Computed values

Formula, Case, Method, Remark, Result
unsupported 5-cation-layer (111) slab cleaved from ferroelectric o-HfO2 (Pca21), "polar axis ∥ c, biaxial strain ε = +1.5%, uncapped", r²SCAN+rVV10, not checked against measurements, energy of the equally strained parent crystal relative to the unstrained bulk monoclinic (P21/c) phase 63.2 meV per cation; vacuum level (VL) offset of the +P face with respect to the −P face -1.82 eV
unsupported 8-cation-layer (011) slab cleaved from ferroelectric o-Hf0.5Zr0.5O2 (Pca21), "polar axis c, Hf and Zr in alternate planes, at +1.5% biaxial strain, bare, faces named by its polarization as cut", HSE06 on r²SCAN+rVV10 geometries, not checked against measurements, energy of the equally strained parent crystal relative to the unstrained bulk monoclinic (P21/c) phase 83.2 meV per cation
a free-standing (111) film of 5 cation layers cut from polar orthorhombic (Pca21) ZrO2, "polar axis c, at -3% biaxial strain, bare, faces named by its polarization as cut", PBEsol on r²SCAN+rVV10 geometries, not checked against measurements, energy of the equally strained parent crystal relative to the unstrained bulk monoclinic (P21/c) phase 114.4 meV per cation